When a free-standing 0.46 nm diameter [110] nanowire of Al2Sc (Fd-3m) (5 atoms per unit cell, composition Al3Sc2) is calculated with r2SCAN, the bond deficit of the ideal cut normalised to the bulk bond count (r_cut = 3.76 Å) is 62 % and the fraction of atoms with CN < CN_bulk in the ideal bulk-truncated structure is 100 %.